With r²SCAN, we obtain for CeNi in Cmcm a longest center-to-vertex distance in the Ce coordination polyhedron of 3.108 angstrom.